According to rVV10, Sb on the Se site (site 1 of 4) in MoTaS2Se2 [P3m1, no. 156] (1 in 12) has a substitution energy of 1.80 eV. At the rev-vdW-DF2 level, Lu on the Sn site in fluorite-type Sn2Pt (1 in 16) shows a substitution energy of -1.99 eV. According to DFT (r2SCAN), Hg on the Al site in AlRh3 [I4/mmm, no. 139] (1 in 8) has a substitution energy of 2.64 eV. At the TM level, Br on the S site in zirconium monosulfide (ZrS) [P4/nmm, no. 129] (1 in 16) (remark: doubtful: it includes the strain energy of another functional's geometry) shows a substitution energy of 2.10 eV. According to MS1, Ge substituting for Sn in Mg2SnSiP4 [I-4] (1 in 8) (remark: doubtful: it includes the strain energy of another functional's geometry) has a substitution energy of 0.00 eV. According to r2SCAN+rVV10, Zn on the Ga site (site 1 of 2) in AlGa3P4 [C222_1, no. 20] (1 in 12) (remark: doubtful: it includes the strain energy of another functional's geometry) has a substitution energy of 1.07 eV. According to r2SCAN+SOC, Cd on the Ag site (site 1 of 2) in Zn12Ag3Ti [P4/mmm, no. 123] (1 in 6) (remark: doubtful: it includes the strain energy of another functional's geometry) has a substitution energy of 0.54 eV. At the r2SCAN+D3(BJ)+SOC level, As on the Sb site in Ga3InP3Sb [Pmm2, no. 25] (1 in 4) (remark: doubtful: it includes the strain energy of another functional's geometry) shows a substitution energy of -0.71 eV. According to WC, C on the N site (5-fold site) in Nb4N5 [I4/m, no. 87] (1 in 20) (remark: doubtful: it includes the strain energy of another functional's geometry) has a substitution energy of 2.27 eV. According to DFT-PBEsol, In substituting for Pb (site 2 of 2) in Cs3RbCd2Pb2 [Pm] (1 in 8) has a substitution energy of 0.65 eV. According to MACE-MPA-0 (machine-learned potential), Cd on the Mn site (site 1 of 2) in CrMn4Se8 [R-3m, no. 166] (1 in 8) has a substitution energy of 0.30 eV. At the PBEsol+D3 level, Al on the Ga site (site 2 of 2) in Ga3InAs2Sb2 [C2, no. 5] (1 in 12) (remark: doubtful: it includes the strain energy of another functional's geometry) shows a substitution energy of -0.12 eV. According to DFT (r2SCAN), Si substituting for Ga (site 3 of 4) in Ga4Al3AsSb6 [Cm] (1 in 12) (remark: doubtful) has a substitution energy of 1.35 eV. According to hybrid DFT (HSE06), Ag substituting for Cd in Yb2CdS4 [I41/amd] (1 in 4) has a substitution energy of 2.37 eV. At the r2SCAN+rVV10 level, Nb on the Fe site in CuAl2-type iron distannide (1 in 8) (remark: not the ground state) shows a substitution energy of -0.43 eV. According to hybrid DFT (HSE06), Zn on the Ga site in sodium hexafluorogallate (Na3GaF6) [R-3, no. 148] (1 in 4) (remark: doubtful: it includes the strain energy of another functional's geometry) has a substitution energy of 5.07 eV. At the DFT (r2SCAN) level, Na on the Sr site in VSr2PO7 [Cm, no. 8] (1 in 6) shows a substitution energy of 5.47 eV. According to DFT (r2SCAN), Si on the Al site (site 1 of 2) in Al2Ga3BAs6 [P1, no. 1] (1 in 4) has a substitution energy of 1.89 eV. At the BEEF-vdW level, Cl on the O site in AlZnNO [Pmc2_1, no. 26] (1 in 8) (remark: doubtful: it includes the strain energy of another functional's geometry) shows a substitution energy of 4.88 eV. According to DFT (r2SCAN), S on the P site (4-fold site) in CuIr4Y2P3 [P-4m2, no. 115] (1 in 12) has a substitution energy of 1.03 eV. At the DFT (r2SCAN) level, Al on the Pt site (next to 6 S) in Pt2Sn2S5Se3 [P3m1, no. 156] (1 in 6) (remark: doubtful: it includes the strain energy of another functional's geometry) shows a substitution energy of -1.31 eV. According to DFT (r2SCAN), C on the N site in Co3RhN [Pm-3m, no. 221] (1 in 8) has a substitution energy of 0.72 eV. According to PET-OMAD-S (machine-learned potential), Sn on the Sb site in Sc4C2SbP [P-6m2, no. 187] (1 in 4) has a substitution energy of 0.26 eV. At the r2SCAN+D3(BJ) level, Sr on the Ta site (site 3 of 3) in tantalum diselenide (TaSe2) [P-6m2, no. 187] (1 in 16) (remark: doubtful: the cells may differ in a second way, such as a distortion that only some of them made, so their differences needn't come from the stated change) shows a substitution energy of 1.68 eV.